Computed values

[r2SCAN] NbFe₄Al₃ in P4/mmm: per-atom electron population of the occupied Nb(4d) states = 4.4, Nb 4d-band center vs. EF (occupied states) = -2.66 eV, per-atom electron population of the occupied Fe(3d) states = 6.9, Fe 3d-band center vs. EF (occupied states) = -2.11 eV, per-atom electron population of the occupied Al(3p) states = 2.4, Al 3p-band center vs. EF (occupied states) = -3.65 eV